| Compound | Functional | Remark | Em of interstitial H along [11̄0] [eV] | Em of interstitial H along [112̄] [eV] |
|---|---|---|---|---|
| H diffusion along the Σ3 (111)[1-10] symmetric tilt grain boundary in fcc Ir | PBEsol | the same calculation in r2SCAN missed its lab check | 0.40 | 0.40 |